First-principles data

Crystal	Space group	Case	Theory	Remark	Result
amorphous SiO2 with 1.4 free OH per nm²	-	etch step (*O)3Si(OH) + HF(g) + NH3(g) → (*O)3SiF + H2O(g) + NH3(g) (HF replacing OH, with NH3 as the proton's relay), at the Si that starts bonded to O at 1.62, O at 1.63, O at 1.65 and O at 1.66 Å, whose 1.62 Å bond breaks, 1.45 nm² cell	r2SCAN+rVV10	one patch of a glass that a learned potential made; one site of one small amorphous model; the surface is metastable, as it has a lower form	zero-point correction to the activation barrier (from the adsorbed state) 0.00 eV; zero-point correction to the transition-state energy (relative to the separated reactants) 0.18 eV; zero-point correction to the co-adsorption energy of both molecules before reaction 0.17 eV; zero-point correction to the reaction energy (from the separated reactants to the separated products) 0.02 eV
amorphous Si3N4 with 4.3 F and 4.3 NH per nm²	-	etch step (*N)2SiF2 + F2(g) → (*N)SiF3 + *NF (F2 breaking the Si-N back bond; once the site has reacted with 1 HF), at the Si that starts bonded to F at 1.58, F at 1.58, N at 1.72 and N at 1.74 Å, whose 1.74 Å bond breaks, 1.16 nm² cell	r2SCAN+rVV10	one patch of a glass that a learned potential made; one site of one small amorphous model; the surface is metastable, as it has a lower form	highest occupied level of the slab (before the step, relative to vacuum) -6.28 eV; lowest unoccupied level of the slab (before the step, relative to vacuum) -2.10 eV
monoclinic HfO2	P2_1/c, monoclinic	vacancy–zirconium complex (V_O–Zr_Hf), charge +1, spin 1/2, on the O site with 3 Hf at a mean 2.08 Å, about C1 symmetry, nucleus: O with 3 Hf at 2.04 to 2.17 Å, 3.73 Å from the atom with the most spin	DD-PBE0 on HSE06 geometries	-	isotropic ¹⁷O hyperfine coupling a -8.60 MHz; axial ¹⁷O hyperfine coupling b (A∥ = a + 2b) -1.61 MHz; quadrupole coupling eQVzz/h of ¹⁷O 1.14 MHz; net spin on the atom (in its Voronoi cell) 0.036 electrons
SiO2/Si(001) (model 3)	-	Si atom (bonded to 2 O at 1.65 Å, 1 B at 1.98 Å and 1 Si at 2.41 Å; bonded to the added B; 0.5 Å into the amorphous SiO2 from the interface) at a Si dangling bond (backed by three Si, a centre of the Pb family) with B in place of the Si (charge 0; 1.2 Å into the Si from the interface) in a stack	PBEsol ΔSCF on HSE06 geometries	atoms' shifts narrowly missed their lab check; one small model of the interface; the frozen core made Si's shifts 12% too large in test molecules; includes this model's interface dipole	core-level Si 2p binding-energy shift (relative to the mean line inside the Si without the defect) 1.50 eV; initial-state part of the Si 2p shift (relative to the mean line inside the Si without the defect) 0.81 eV; final-state (screening) part of the Si 2p shift (relative to the mean line inside the Si without the defect) 0.69 eV
SiHMe3 adsorbed on Ge(100)-(2×1), with one OH and one H on each dimer, and every OH on the same side of the row	-	coverage 0.78 per nm², intact	RPBE-D3//r2SCAN+rVV10	not checked against measurements; at best metastable, as a reacted form is lower in r2SCAN+rVV10	adsorption energy (negative if bound) -0.34 eV
Cl diffusion along the coincidence interface of Cu(111) with bcc Ta(110)	-	coincidence lattice with 14:10 surface cells, θ = 10.2°, ε(Ta) = 3.1%, -2.7%	GGA-PBEsol	the same calculation in r2SCAN missed its lab check; an idealized interface	energy of the substitutional Cl above the most stable state of Cl there 0.26 eV; energy of the pair of substitutional Cl and a vacancy on Cu sites above the most stable state of Cl there 0.00 eV; energy of the Cl interstitial or interstitialcy above the most stable state of Cl there 0.34 eV
loss of H⁺ from the neutral complex [Sn(C2O4)(OH)2(H2O)2] to give [Sn(C2O4)(OH)3(H2O)]⁻ in water	-	ligand, in any protonation state: oxalate	DLPNO-CCSD(T)/CBS//B3LYP-D4 plus ωB97M-V/SMD solvation with no outer waters and a literature proton hydration energy	the same calculation in ωB97M-V/SMD missed its lab check; the method's mean absolute error on like measurements is 4.4 log units	pKa at 25 °C 0.2
near-interface oxygen interstitial in SiO2/4H-SiC(1-100)	-	a-SiO2, 0.1 Å from interface 2, bonding 1 C + 2 Si (charge +2) / 2 Si (charge -2)	HISS	one site in one model; a metastable level in HSE06; its rebonding leaves an atom further out short of a bond; its depth differs with its charge; the same calculation in HSE06 missed its lab check	transition level above valence band of 4H-SiC (-1/-2) 2.71 eV
amorphous In-Zn-O with In:Zn = 1:2	-	In atom (bonded to 6 O; 3.70 Å from the defect) at an O vacancy holding two H (charge +2; as one H on metal and a hydroxyl; the missing O was bonded to 1 In and 3 Zn; nearest metals Zn at 1.7 Å, In at 1.9 Å, Zn at 2.2 Å, Zn at 2.7 Å and In at 3.3 Å)	r2SCAN meta-GGA	not checked against measurements; a learned potential made the glass; without the cell's charged background, about 0.2 eV higher per unit of positive charge; with the core hole its sign may differ	initial-state In 1s binding-energy shift (relative to its element's mean in the defect-free film) -0.30 eV; initial-state In 1s binding-energy shift (relative to the same atom without the defect) -0.10 eV
amorphous 1:4:1 indium-gallium-zinc oxide	-	In atom (bonded to 4 O at 2.05 to 2.11 Å), pristine, quenched model 8	HSE06 on r2SCAN geometries	such values missed their lab check, which had only other elements; a learned potential made the glass	quadrupole coupling C_Q of ¹¹⁵In 230 MHz
RuO4(ads) on H-precovered Ru(10-15) with an H areal density of 14.8 × 10^14 cm⁻²	-	1.35 nm² surface supercell	rev-vdW-DF2	this method missed its lab check on clean surfaces; the layer rearranges into a higher form than its reference, and a lower one may exist; the layer has a lower arrangement that the search missed	adsorption energy (negative if bound) -4.55 eV
Si(100)-(2×1), with one Cl on each dimer atom	-	etch step (*Si)2(*SiCl)SiCl + ClF(g) → (*Si)2SiClF + *SiCl2 (ClF breaking the Si-Si dimer bond), 1.18 nm² cell	r2SCAN+rVV10	-	zero-point correction to the activation barrier (from the adsorbed state) -0.01 eV; zero-point correction to the transition-state energy (relative to the separated reactants) 0.01 eV; zero-point correction to the adsorption energy before reaction 0.02 eV
Ir(111) surface with a 1/4 ML (2×2) oxygen overlayer in fcc hollow sites	-	surface Ir atom (bonded to 9 Ir, and to O of the adsorbate; 1.2 Å below the adsorbate-free surface's top heavy atom) beside intact adsorbed EtCOOH, surface coverage 0.98 nm⁻²	RPBE ΔSCF on r2SCAN+rVV10 geometries	its lab check passed, but had no case like this; at best metastable, as a reacted form is lower	core-level Ir 4f7/2 binding energy (from the Fermi level, calibrated to one measured line) 60.54 eV; core-level Ir 4f7/2 binding-energy shift (relative to the substrate's own line) -0.27 eV
polar orthorhombic (Pca21) ZrO2 with Er on 6.25% of the cation sites and compensating vacancies on 1.56% of the O sites	-	(111) film at 0% biaxial strain, one quasi-random Zr30Er2O63 cell, uniform polarization reversal with oxygen crossing the cation planes, through Pbcm	r2SCAN+rVV10	-	mean travel of the anions relative to the cations 0.718 Å; effective charge of an anion over its travel -2.01 e
OH-terminated α-Al2O3(0001) with a bridging-OH coverage of 15.3 per nm²	-	reaction O-H* + O-SiHCl2* → (O)2SiHCl* + HCl (later ligand exchange; following O-H* + SiHCl3 → O-SiHCl2* + HCl; the grafted Si is bonded to one O of the surface), surface cell area 1.37 nm²	HSE06-D3(BJ)//r2SCAN+rVV10	not checked against measurements	reaction energy (to the separated products, at the best site found) 0.50 eV
Al4Ca	I4/mmm, tetragonal	vacancy–nitrogen complex (V_Ca–N_i)	r2SCAN meta-GGA	probably only metastable against splitting into two defects	relaxation volume (180-site supercell) 1.9 Å³; distance from the defect atom to the nearest Al atom 1.85 Å; distance from the N defect atom to the center of the vacant site 2.69 Å
Al2O3 film on the Al0.25Ga0.75N(0001) substrate	-	Al atom (bonded to 3 N at 1.90 to 1.99 Å and 1 Ga at 2.72 Å; 1.8 Å from the defect's centre; 3.7 Å into the Al0.25Ga0.75N from the interface at the Ga face (0001) of Al0.25Ga0.75N) at an N vacancy (charge -1; 4.0 Å into the Al0.25Ga0.75N from the interface at the Ga face (0001) of Al0.25Ga0.75N) in a stack	HSE06 ΔSCF	atoms' shifts narrowly missed their lab check; one small model of the interface; the glass has partly ordered; the frozen core made Al's shifts 12% off in test molecules	core-level Al 2p binding-energy shift (relative to the mean line inside the Al0.25Ga0.75N without the defect) -0.49 eV
initial TS of Si–Si bond oxidation in SiF3–SiH2OH (silicon cluster model) by HO2⁻ in aqueous solution	-	3 further explicit waters, etchant at 1 mol/L, multistep oxidation; at this point: Si-O forms and 3 H transfers	ωB97M-V/SMD//B3LYP-D4	-	Si-Si Wiberg bond order (bond to the leaving group) 0.86; intrinsic atomic orbital charge on the central Si 1.58 e; intrinsic atomic orbital charge on the leaving Si 0.74 e; Si-O Wiberg bond order (forming bond) 0.43
diamond (C)	-	aluminum-vacancy complex (V_C–Al_C), charge -2, spin 1/2, about C2h symmetry, nucleus: Al with 6 C at 2.00 to 2.02 Å, part of the defect, 2.02 Å from the atom with the most spin	HSE06 hybrid DFT	-	quadrupole coupling eQVzz/h of ²⁷Al -3.03 MHz; field-gradient asymmetry η 0.01; net spin on the atom (in its Voronoi cell) 0.021 electrons; net s spin on the atom (in its PAW sphere) -0.008 electrons; net p spin on the atom (in its PAW sphere) -0.016 electrons; net d spin on the atom (in its PAW sphere) 0.045 electrons
amorphous In-Ga-O with In:Ga = 3:1	-	O atom (bonded to 3 In at 2.03 to 2.16 Å), pristine, quenched model 6	HSE06 on r2SCAN geometries	such values missed their lab check; a learned potential made the glass	quadrupole coupling C_Q of ¹⁷O 6.18 MHz
SiH3Cl* → SiH3* + Cl* on Si-terminated NbSi2(10-12) with 13.7 Si/nm² preadsorbed	-	1.53 nm² surface supercell	rev-vdW-DF2	the layer has a lower arrangement that the search missed	Si-Cl distance in the transition state (breaking bond) 2.32 Å; magnitude of the transition state's imaginary frequency (rigid slab) 205 cm-1; net Bader charge on the adsorbate in the transition state -0.21 e; zero-point correction to the forward barrier -0.04 eV
outward diffusion of N at the Si-terminated C49-TiSi2(021) surface	-	axes a < c < b, 1.2 N atoms/nm², from its most stable site up to 2.37 Å deep to that on the surface	BEEF-vdW + harmonic transition-state theory on rescaled rev-vdW-DF2 geometries and vibrations	not checked against measurements; the real surface would probably be partly covered by its own adatoms	log10 of the rate constant in s⁻¹ (200 °C) 3.9; log10 of the rate constant in s⁻¹ (300 °C) 5.5; log10 of the rate constant in s⁻¹ (400 °C) 6.7
amorphous CaMgSi2O6	-	reaction Mg-O + NH3 → Mg-NH2 + H-O of one molecule with one Mg-O bond, at one 1.97 Å bond picked for a low product, with the attacked Mg bonded to 4 O, and the leaving O to 1 Si and 2 Mg at angles of 112° and 125° to the bond	transition-state theory on r2SCAN+rVV10	not checked against measurements; a learned potential made the glass; other bonds change too; may be several orders of magnitude too high; the search is unsure in glasses with a metal; includes the molecule's move from another atom, where it may react more easily; the attacked bond doesn't fully break; no tunnelling or back reaction	log10 of the rate constant in s⁻¹ (once the molecule is beside the bond, 25 °C) -11.0
4H-SiC	P6_3mc, hexagonal	interstitial rhodium, 4H polytype, charge +2, spin 1/2, about Cs symmetry, nucleus: Si with 4 C at 1.87 to 1.89 Å, 3.74 Å from the atom with the most spin	r2SCAN on HSE06 geometries	the isotropic part lacks core polarization	isotropic ²⁹Si hyperfine coupling a -20.3 MHz; axial ²⁹Si hyperfine coupling b (A∥ = a + 2b) -2.18 MHz